Simulation summary

DFT (PBE) predicts that Pd₃Lu₃Ge₂Si (P-62m) has a magnetic moment of 0.00 μB/atom. HSE06 hybrid DFT gives BaThO3 (I4/mcm) a theoretical electronic band gap of 5.07 eV. r²SCAN+U gives lithium cobalt vanadate (Imma) a magnetic moment of 0.00 μB/atom. DD-RSH-CAM with spin-orbit coupling predicts that Cs3SbBr6 (R-3) has a theoretical minimum direct energy gap less the fundamental gap with the dielectric-dependent range-separated hybrid DD-RSH-CAM of 0.04 eV. r2SCAN meta-GGA gives ytterbium disilicide (P6/mmm) a modulus of elasticity in shear of 40 GPa and a Young modulus of 103 GPa. DFT (PBEsol) gives AcLuO₃ (I4/mcm) a density of 10.04 g/cm3. r2SCAN meta-GGA predicts that Cs2CuO2 (Ibam) has a density of 5.21 g/cm3, a formation energy with respect to competing phases of 164 meV/atom and an energy of cohesion of 3.19 eV per atom. r2SCAN meta-GGA gives YPb (Cmcm) a magnetic moment of 0.00 μB/atom. r²SCAN+rVV10 gives HgK₂S₂ (Pbcm) a density of 3.83 g/cm3, a formation energy with respect to competing phases of -42 meV/atom and an energy of cohesion of 2.75 eV per atom. r²SCAN+rVV10 fit to orders gives zinc-blende manganese sulfide (transition: Néel) a Curie-Weiss temperature from energy mapping of -1455 K and a width of the magnon spectrum from mapping the energies of magnetic orders onto a spin model of 69 meV. As measured, it has a Curie-Weiss temperature of -982 K (β). HSE06 hybrid DFT predicts that Rb2SnBr4 (Cmce) has a theoretical electronic band gap of 1.73 eV. r2SCAN meta-GGA predicts that Os4Pd2P3 (I4/mmm) has an atomic volume of 14.7 Å³ per atom.